Computed values

* CuHfNaS3 (Cmcm): r²SCAN+rVV10 mean atomic volume 18.9 Å³ per atom
* I2InLaO (P4/nmm): HSE06 computed band gap E_g 1.64 eV
* LiCu2VS4 (P-42m), temperature: 300: Boltzmann equation in PET-MAD, on a structure that the potential relaxed and DFT didn't average κ_L at 300 K (MLIP, BTE) 5.34 W/m-K, largest principal value of the lattice thermal conductivity tensor at 300 K (machine learning interatomic potential, phonon BTE) 7.13 W/m-K, κ_L along the lowest-κ direction at 300 K (MLIP, BTE) 1.76 W/m-K, ratio of κ_L along the most conductive direction to that along the least conductive at 300 K (Boltzmann transport, ML interatomic potential) 4.04, isotropic average of κ_l at 300 K in the absence of isotopic disorder (MLFF-based Boltzmann transport calculation) 5.38 W/m-K, avg. phonon linewidth/frequency (300 K, BTE, ML potential) 2.8 %
* HgI6LaNa (P3): PBE mean atomic volume 47.6 Å³ per atom
* GeO4PbZn (Cc): r²SCAN net spin moment 0.00 μ_B/atom
* BiLi2S4Sb (Cm): HSE06 computed smallest valence-to-conduction band separation at the same k-point 0.37 eV, mass per unit volume 4.48 g/cc, formation energy ΔE_cp relative to the most competing phases 42 meV/atom
* CsPbIBr2 (cesium lead iodide dibromide) (Imma): HSE06+D3 ΔE_f -1.31 eV/atom
* antiperovskite Ca3NSn: r²SCAN+rVV10 net spin moment 0.09 μ_B/atom
* chalcopyrite lithium aluminum telluride: HSE06 mean atomic volume 30.0 Å³ per atom
* CuI4In3 (I-43m): r²SCAN+rVV10 frequency of the lowest-lying optical mode -5 cm⁻¹, maximum zone-center phonon frequency with LO-TO splitting 115 cm⁻¹
* Ag2BaSb2 (I4/mmm): r²SCAN transport spin polarisation P_t (negative for minority spin) 0.0 %, smallest unscreened plasma frequency for any polarisation direction 1.32 eV, free-carrier plasma frequency along the direction where it is highest 4.14 eV, bulk resistivity times mean free path, ρ_0λ 33.8 10⁻¹⁶ Ω m², ρ × λ (best axis) 24.2 10⁻¹⁶ Ω m², ρλ figure of merit along the least favorable axis 167.5 10⁻¹⁶ Ω m²
* ordered Zr0.5Ti1.5As (I4mm): r²SCAN plasma energy ħω_p (r2SCAN) 3.51 eV, 300 K resistivity of 8-nm-wide square nanowires calculated with the r²SCAN functional 33.8 micro-ohm cm, phonon contribution to the resistivity at 77 K (Ziman formula, r2SCAN meta-GGA) 2.56 micro-ohm cm, temperature coefficient of resistivity (TCR) due to electron-phonon scattering at 300 K, calculated with r2SCAN 0.388 % per K, electron transport lifetime τ_tr at 300 K (Drude model, r2SCAN) 16.8 fs, ratio of the resistivity along the least conductive direction to that along the most conductive 3.50
* Be3Rh (P63/mmc), temperature: 300: self-consistent phonons (a learned potential corrected by PBEsol, on DFT's structure as the potential relaxed it when warm) static frequency of the softest superlattice mode at 300 K from SCPH using an interatomic potential corrected to PBEsol 29 cm⁻¹, static frequency of the softest cell-doubling phonon at 300 K (SCPH, PBEsol-corrected potential) 43 cm⁻¹, lowest optical phonon frequency at Γ in the static limit at 300 K from SCPH with a PBEsol-corrected interatomic potential 29 cm⁻¹, 300 K anharmonicity metric σ computed by SCPH with a machine-learned force field corrected to PBEsol 0.23, average atomic volume at 300 K calculated within SCPH on a PBEsol-corrected potential 9.38 Å³ per atom, SCPH phonon free energy at 300 K using a machine-learned potential corrected to PBEsol 47.7 meV/atom
* perovskite potassium magnesium fluoride (Pm-3m): rev-vdW-DF2 ΔE_f -3.44 eV/atom
* LiMoO6Sb (Pbcn): HSE06 computed band gap E_g 2.95 eV
* CoP2Re (P63/mmc): r²SCAN ΔE_f -0.37 eV/atom
* Zn2GeS4 (I-4): HSE06 computed band gap E_g 3.11 eV
* LiSnZr (F-43m): a learned potential, on a structure that the potential relaxed and DFT didn't MLIP-relaxed volume (no DFT relaxation) 19.59 Å³ per atom, MLIP formation energy (MLIP-relaxed structure, no DFT relaxation) -0.133 eV/atom, energy relative to competing phases from a machine-learning potential, on a geometry optimized with the potential but not with DFT 439 meV/atom
* NaO6SbTe (Imma): r²SCAN mean atomic volume 14.6 Å³ per atom
* BaIn2Te4 (I-4): r²SCAN+rVV10 mass per unit volume 5.42 g/cc, atomisation energy per atom 3.41 eV/atom
* Br2GeI2Rb2 (Fmm2): r²SCAN, of the electrons alone, at long wavelengths birefringence magnitude 0.263, n 2.189
* CuHfKS3 (Cmcm): r²SCAN+rVV10 ΔE_f -1.49 eV/atom
* BaH7Ru2 (Cmmm): r²SCAN computed band gap E_g 0.00 eV
* Mg2PdZn (Fm-3m), wavelength: 633, thickness: 10: PBEsol b* color value (+ yellow, − blue) 4, chroma 5, fraction of incident solar radiation absorbed by a flat surface 21 %, daylight transmittance at a film thickness of 10 nm 25 %, energy width of the hyperbolic regime 0.00 eV, reflectance contrast between polarisations at 633 nm 0 points